{"formula": "TiCrSi", "sg": "P4/nmm, tetragonal", "xc": "r2SCAN", "maximum sphere-projected spin moment [μ_B]": 2.51}
{"formula": "NbFeRhZn", "sg": "F-43m", "xc": "r2SCAN", "maximum sphere-projected spin moment [μ_B]": 2.27}
{"formula": "NiRh₈", "sg": "I4/mmm, tetragonal", "xc": "r2SCAN", "maximum sphere-projected spin moment [μ_B]": 0.76}
{"formula": "TlGdS₂", "sg": "R3̄m, rhombohedral", "xc": "r²SCAN+rVV10", "maximum sphere-projected spin moment [μ_B]": 6.97}
{"formula": "FePt₉Al₂", "sg": "P4/mmm, tetragonal", "xc": "r2SCAN", "maximum sphere-projected spin moment [μ_B]": 3.62}
{"formula": "Cu₂NiS₃", "sg": "Cc, monoclinic", "xc": "r2SCAN", "maximum sphere-projected spin moment [μ_B]": 0.95, "energy of the lowest competing magnetic order relative to the lowest altermagnetic order [meV per magnetic atom]": -4.1}
{"formula": "Y₂MgVO₆", "sg": "C2/m, monoclinic", "xc": "r²SCAN+U", "maximum sphere-projected spin moment [μ_B]": 0.78}
{"formula": "NiRh₄Ir₂Pt₂", "sg": "C2/m, monoclinic", "xc": "r2SCAN", "maximum sphere-projected spin moment [μ_B]": 0.88}
{"formula": "MgFe₄Sn₆", "sg": "I4̄2m, tetragonal", "xc": "r2SCAN", "maximum sphere-projected spin moment [μ_B]": 2.32, "energy of the lowest competing magnetic order relative to the lowest altermagnetic order [meV per magnetic atom]": -124}
{"formula": "Fe2NiAl4", "sg": "I4/mmm", "xc": "r2SCAN", "maximum sphere-projected spin moment [μ_B]": 2.01, "avg. spin splitting (VBM − 1 eV to VBM) [eV]": 0.072, "splitting between spin-up and spin-down bands averaged over the bottom 1 eV of empty states [eV]": 0.11, "maximum current spin polarization [%]": 31, "energy of the lowest competing magnetic order relative to the lowest altermagnetic order [meV per magnetic atom]": 124}
{"formula": "Ba₃Cu₂PuO₉", "sg": "C2/m, monoclinic", "xc": "r²SCAN+U", "maximum sphere-projected spin moment [μ_B]": 1.26}
{"formula": "CrB", "sg": "Pnma, orthorhombic", "xc": "r2SCAN", "maximum sphere-projected spin moment [μ_B]": 1.07}